According to DFT (r2SCAN), Ni4Co3LiH2 (space group P-3m1) (remark: the magnetic order is undecided) has a magnetization M of 0.75 Bohr magnetons per atom.
According to r2SCAN+rVV10, CaBi(PO4)Cl2 (space group P21) has a magnetization M of 0.00 Bohr magnetons per atom.
According to DFT (r2SCAN), CrFeMnLaN4 (space group I-4) has a magnetization M of 0.25 Bohr magnetons per atom.
According to r2SCAN+U, Fe9Mn3O16 (space group P-4m2) has a magnetization M of 0.75 Bohr magnetons per atom.
According to r2SCAN+rVV10, HI2O5F (space group P1) has a magnetization M of 0.00 Bohr magnetons per atom.
At the r2SCAN+rVV10 level, AsTeF (space group P-1) shows a magnetization M of 0.00 Bohr magnetons per atom.
According to hybrid DFT (HSE06), TcCa2SiO6 (space group P2_1/c) has a magnetization M of 0.00 Bohr magnetons per atom.
According to DFT (r2SCAN), Sn3Mn5Zr2 (space group P4mm) has a magnetization M of 1.07 Bohr magnetons per atom.